Ag substituting for Ti at the (113) twin boundary in C54 TiSi2, one solute atom per 0.72 nm², with a the shortest axis and c the longest | RPBE (remark: not checked against measurements) | segregation energy at the most stable site, relative to a substitutional site in bulk TiSi₂ (negative = favorable segregation): -1.44 eV